compound; functional; result
sulfur substituted for silicon at site 5 (next to 6 Ti and 2 Si) in atomic layer 1 of wide sample 8 of an amorphous Ti0.50Si0.50 contact on silicon; r²SCAN (VASP, relaxed); "bulk-to-site segregation energy -2.35 eV; electron barrier height shift 0.00375 eV; volume change on adding the dopant 7.99 Å3"
As substituting for Si in the film (site 11, 4 Ti and 3 Si neighbors) of the amorphous Ti0.50Si0.50/Si contact (wide sample 5); r²SCAN (VASP, relaxed); "bulk-to-site segregation energy -0.397 eV; electron barrier height shift 0.0107 eV; volume change on adding the dopant 3.77 Å3"
In-for-Ge substitution at plane 3, site 4 (2 Ge + 2 Si coordination) in a-Ti0.50(Si,Ge)0.50-on-Si0.5Ge0.5 contact sample 9; HSE06+SOC; "bulk-to-site segregation energy -0.722 eV; electron barrier height shift 0.532 eV"
Sn-doped a-Ti0.50Si0.50/Si contact (sample 14, dopant on Si site 10 in the film, coordination 6 Ti + 3 Si); r²SCAN (VASP, relaxed); "bulk-to-site segregation energy 1.09 eV; electron barrier height shift -0.0209 eV; volume change on adding the dopant 5.48 Å3"